Computed values

* Rb₂Ba(SeO₃)₂ in R-3m: r2SCAN+rVV10 m* of holes parallel to the (001) plane 2.9 mₑ, c-axis hole effective mass 1.4 mₑ
* intermetallic Sr₃Ag in Pnma: r²SCAN occupation n_4d per Ag atom 9.9, centroid of the occupied Ag 4d PDOS (EF = 0) -4.96 eV
* titanium nickel silicide (Ti₃NiSi₃) in C2/m: r²SCAN elastic stiffness C44 115 GPa, elastic stiffness C55 92.8 GPa, elastic stiffness C66 90.5 GPa, elastic stiffness C15 5.8 GPa, elastic stiffness C25 2.9 GPa, elastic stiffness C35 3.3 GPa
* intermetallic Sr₆CaMg₂ in C2/m: r²SCAN mean Bader charge on strontium atoms 0.55 e, mean Bader charge on calcium atoms 0.72 e, mean Bader charge on magnesium atoms -2.00 e
* Cs2AgNbSe4 in Fddd: r2SCAN+rVV10 shifted to the HSE06 gap long-wavelength index of refraction 2.25, ion-clamped dielectric constant 5.08, 589 nm refractive index 2.44, optical birefringence (λ → ∞) 0.106, optical anisotropy Δn (589 nm) 0.135, V-number 6.9
* BaMgIn in Pnma: r²SCAN occupation n_5p per Ba atom 6.0, centroid of the occupied Ba 5p PDOS (EF = 0) -13.91 eV, occupation n_5s per In atom 1.7, centroid of the occupied In 5s PDOS (EF = 0) -5.16 eV, occupation n_5p per In atom 3.5, centroid of the occupied In 5p PDOS (EF = 0) -1.11 eV
* intermetallic Pu₃Co in Cmcm: r²SCAN orbital-resolved DOS at EF for Pu 6d (eV⁻¹ per Pu atom) 0.39, orbital-resolved DOS at EF for Pu 5f (eV⁻¹ per Pu atom) 1.73, orbital-resolved DOS at EF for Co 3d (eV⁻¹ per Co atom) 0.55
* barium palladium silicide (Ba₄Pd₃Si) in Pmm2: r²SCAN (remark: metallic, and in good metals electrons carry most of the heat) ratio of bulk modulus to shear modulus 2.97, speed of longitudinal sound waves 2.65 km/s, speed of sound (transverse waves) 1.28 km/s, Debye sound velocity vD 1.44 km/s, Debye temp. 135 K, glass limit of κ_lat 0.29 W/(m·K)